Formula  Case  Theory  Remark  Result
surface reaction C₂H₄* + O* ⟶ CH₂CH* + OH* on the Ru(101̄1) slab  -  harmonic transition-state theory on rev-vdW-DF2  this method missed its lab check on barriers  log10 of the site-normalized forward rate constant in s⁻¹ at unit coverages, 200 °C 2.1; log10 of the site-normalized forward rate constant in s⁻¹ at unit coverages, 300 °C 4.0; log10 of the site-normalized forward rate constant in s⁻¹ at unit coverages, 400 °C 5.3; log10 of the reverse rate constant in s⁻¹ at 300 °C, per site at unit coverages 6.2
NH₃(a) + Cl(a) → NH₂(a) + HCl(a) on NiSi₂(111) (Si-terminated)  -  harmonic transition-state theory on rev-vdW-DF2  this method missed its lab check on barriers; a lower minimum lies just before the saddle  log10 of the site-normalized forward rate constant in s⁻¹ at unit coverages, 200 °C 4.3; log10 of the site-normalized forward rate constant in s⁻¹ at unit coverages, 300 °C 6.2; log10 of the site-normalized forward rate constant in s⁻¹ at unit coverages, 400 °C 7.6
reaction AlH3(N(CH3)3)* → AlH3* + N(CH3)3* on Al-terminated θ-CuAl2(001) precovered with 1.1 dmap per nm²  1.83 nm² cell, dmap: 1-dimethylamino-2-propoxide  harmonic transition-state theory on RPBE//rev-vdW-DF2  the surface itself rearranges; no saddle was found on the path; may be too fast, as any rise to the separated fragments isn't counted  log10 of the forward rate constant in s⁻¹ at 200 °C 8.6; log10 of the forward rate constant in s⁻¹ at 300 °C 9.8; log10 of the forward rate constant in s⁻¹ at 400 °C 10.6; log10(reaction probability per collision from the gas) at 300 °C, site blocking by the layer ignored -1.2
surface reaction CH₂C(O)CHNCH₂O* + O* ⟶ CH₂C(O)CHNCHO* + OH* on the Cu(111) slab  -  harmonic transition-state theory on rev-vdW-DF2  this method missed its lab check on barriers  log10 of the site-normalized forward rate constant in s⁻¹ at unit coverages, 200 °C 5.8; log10 of the site-normalized forward rate constant in s⁻¹ at unit coverages, 300 °C 7.1; log10 of the site-normalized forward rate constant in s⁻¹ at unit coverages, 400 °C 8.0; log10 of the reverse rate constant in s⁻¹ at 300 °C, per site at unit coverages 0.9